r²SCAN predicts that H at the coincidence interface of Al(111) with Al2-terminated α-Al2O3(0001) (substituting on the most compressed Al site, one solute atom per 0.83 nm², matched at 3:1 surface cells, rotated by 30°, Al2O3 strained by 2.8% and 2.8%) (remark: not checked against measurements; an idealized interface, with no sites tried inside the Al2O3; the interface's composition is only metastable; the solute relaxes over 1 Å off that site) has a segregation energy with respect to the interstitial solute in bulk Al (negative if bound) of 0.38 eV. r²SCAN predicts that Al (fcc) sigma-3 (111)[1-10] symmetric tilt grain boundary containing O (1 solute atom per 0.83 nm²) (remark: this method missed its lab check) has an E_seg,min (from a bulk Al interstitial site, negative if bound) of -0.01 eV. r²SCAN predicts that interfacial H in the Al(111)/Ti-TiN(111) coincidence interface (Ti-terminated TiN) (solute coverage 1 atom per 0.90 nm², 13:12 coincidence cell, 16.1° rotation, TiN strained -1.7% and -1.7%) (remark: not checked against measurements; an idealized interface, with no sites tried inside the TiN) has an E_seg,min (from a bulk Al interstitial site, negative if bound) of -0.73 eV.